Calculated properties

Calculations on rhombohedral Sr$_{6}$YSc(BO$_{3}$)$_{6}$ in R$\bar{3}$ with r²SCAN yield an average Bader volume of Sr of 16.5 Å3, an average Bader volume of Y of 12.4 Å3, an average Bader volume of Sc of 8.1 Å3, an average Bader volume of B of 1.5 Å3 and an average Bader volume of O of 15.2 Å3.